DFT results

HfPtO4 (space group I41md, #109) by MS-B86bl => electron effective mass m* 1.01 m_e
zinc-blende CdS (space group F-43m), +1% uniaxial strain along [001] by vdW-DF-cx => calculated Eg (direct) 1.000 eV [measured: unstrained CdS (cubic, F-43m): band gap = 2.41 eV]